Ge2Si5C5 (space group No. 8) / r2SCAN+rVV10 (remark: doubtful: it includes the strain energy of another functional's geometry) / formation energy: 0.56 eV per atom
Pt10HfCa (space group No. 191) / PBEsol / formation energy: -0.40 eV per atom
AlGaNP (space group No. 25) / PBE / formation energy: -0.48 eV per atom
VTa2C3 (space group No. 12), C2/m ordering / r2SCAN / formation energy: -0.65 eV per atom
AgAuY2Sb4 (space group No. 115) / revPBE / formation energy: -0.62 eV per atom
Ta2MoVC4 (space group R-3m) / revPBE (remark: doubtful: it includes the strain energy of another functional's geometry) / formation energy: -0.42 eV per atom
GaTiLa2S6 (space group No. 225) / PBE / formation energy: -1.31 eV per atom
PdTi (space group No. 166) / PBE / formation energy: -0.36 eV per atom
Zn3Cs2N2Te (space group No. 191) / MACE-MPA-0 (machine-learned potential) / formation energy: -0.17 eV per atom
ZrMo3N4 (space group P-6m2), P3m1 order with 6% unlike pairs / r2SCAN+rVV10 / formation energy: -0.76 eV per atom
Cd4CuGaO6 (space group P2/m) / PBE / formation energy: -1.17 eV per atom
Pd6TiGe3Si3 (space group No. 156) / PBE (remark: not the ground state) / formation energy: -0.34 eV per atom
Al2TiLaO6 (space group No. 123) / PBEsol (remark: doubtful: it includes the strain energy of another functional's geometry) / formation energy: -2.89 eV per atom
TiKSSe (space group No. 25) / SevenNet-0 (machine-learned potential) / formation energy: -1.18 eV per atom
CuAgLa2Ge4 (space group No. 115) / MACE-MPA-0 (machine-learned potential) / formation energy: -0.43 eV per atom
BeCdSeTe (space group No. 156) / PBE / formation energy: -0.42 eV per atom
Nb2SeTe3 (space group No. 156) / LDA (remark: doubtful: it includes the strain energy of another functional's geometry) / formation energy: -0.53 eV per atom
Al4PAs2Sb (space group No. 38) / vdW-DF-cx (remark: doubtful: it includes the strain energy of another functional's geometry) / formation energy: -0.39 eV per atom
PTaBr8 (space group No. 10) / PET-OMat-S+D3(BJ) (machine-learned potential) / formation energy: -0.83 eV per atom
MgGe2HfO5 (space group No. 156) / SevenNet-l3i5 (machine-learned potential) (remark: doubtful: it includes the strain energy of another functional's geometry) / formation energy: -1.94 eV per atom
NbWMo2S8 (space group P-6m2) / LDA (remark: doubtful: it includes the strain energy of another functional's geometry) / formation energy: -1.08 eV per atom
CuAuCsCl3 (space group No. 40) / PET-MAD-S 1.6 (machine-learned potential) / formation energy: -1.03 eV per atom
Al2AsP (space group No. 156), P3m1-ordered, unlike-pair fraction 33% / PBE+D3(BJ) (remark: doubtful: it includes the strain energy of another functional's geometry) / formation energy: -0.50 eV per atom
AlGaInAs3 (space group No. 156) / LDA / formation energy: -0.32 eV per atom